Calculated properties

When Ga3As2PO12 in C2, monoclinic is calculated with MACE-MPA-0 (machine-learned potential), the transverse sound velocity v_t of the polycrystalline aggregate is 2.548 km/s and the θ_D^el is 341.4 K.
We ran DFT-PBEsol on the V_Si^0 defect (next to 6 Si, 2 Ti and 4 W) in WTiSi2 (tungsten titanium silicide) in Pmm2, orthorhombic (32-atom cell, from the pure elements) and found that its defect formation energy is 2.82 eV.
When the (11-20) surface plane of ScInAl2N4 (scandium indium aluminum nitride) in P3m1, trigonal (6.6 Å film) is calculated with DFT (r2SCAN) (remark: doubtful: it includes the strain energy of another functional's geometry), the surface formation energy is 1.60 J m⁻².
We ran MACE-MPA-0 (machine-learned potential) on a neutral O interstitial in RhIrO4 in Cmmm (24-atom cell, from the pure elements) and found that its defect formation energy is 2.44 eV.